trigonal ordered Rb₁.₅Li₀.₅CdH₄ in #164; DFT-r2SCAN; formation energy relative to the convex hull 27 meV/atom; cohesive energy 1.98 eV atom⁻¹; D_calc 3.33 g cm⁻³